amorphous 4:2:3 indium-gallium-zinc oxide, In atom (bonded to 4 O; 2.86 Å from the defect) at an O vacancy with one H 2.7 Å away (charge -1; as H on metal; the missing O was bonded to 1 In, 1 Ga and 1 Zn; the metals nearest to the vacant site are Zn at 1.8 Å, In at 1.8 Å, In at 2.8 Å, In at 2.9 Å and Ga at 3.1 Å) by HSE06 on r2SCAN geometries (remark: such values missed their lab check, which had only other elements; a learned potential made the glass; metals trap two of the electrons, and in HSE06 such forms are almost never as stable as charge +1) → quadrupole coupling constant C_Q of ¹¹⁵In 321 MHz
InGaZnO4 quenched into the amorphous state at 3 K ps⁻¹, O atom (bonded to 4 In; 3.69 Å from the defect) at an O vacancy (charge +2; the missing O was bonded to 2 In and 1 Ga; nearest metals In at 2.0 Å, Ga at 2.1 Å, Ga at 2.5 Å, In at 2.7 Å and Ga at 3.3 Å) by LAK on r2SCAN geometries (remark: such values missed their lab check; a learned potential made the glass) → C_Q(¹⁷O) -1.13 MHz
a bilayer of GaSe-type GaInSe2 (Se-Ga-In-Se from the bottom) in AbbA AccA stacking, sites lettered from the bottom, anions in capitals by HSE06-D3(BJ) on r2SCAN+rVV10 geometries (remark: not checked against measurements) → electrostatic potential difference (vacuum above minus vacuum below) -466.6 mV
a bilayer of MoSSe (Se-Mo-S from the bottom) on MoSSe (S-Mo-Se from the bottom) sliding from AbA BcB to AbA CaC stacking, at -4% biaxial strain, sites lettered from the bottom, anions in capitals by r2SCAN+rVV10 (remark: this method missed its lab check) → shear DW width (FK model) 5.18 nm